At the r2SCAN meta-GGA level, TaNbPt2 (C2/m) (+1.6% biaxial strain in the (001) plane) shows a lowest optical phonon frequency at Γ (imaginary shown as negative) of 57.90 cm^-1.